Simulation summary

1. Co2Ni3As2 in Ibam, (110) surface, 10.0 Å film: PBEsol work function 4.7 eV